r2SCAN + T-matrix and Boltzmann transport gives Er on the Si site in 3C-CSi (F-43m) (-1 charge state, excluding phonon scattering by free carriers) (remark: this method missed its lab check on dopants that give free carriers; the defect's scattering is probably a little low; rough, as it's largely extrapolated to long waves) a lattice thermal conductivity at 300 K (1e21 defects/cm³) of 47.3 W/(m K).